Calculated properties

- Lu5Y3O12 (I212121): DFT (r2SCAN) compression modulus 158 GPa
- PdPtAu2 (R3m): DFT (r2SCAN) compression modulus 189 GPa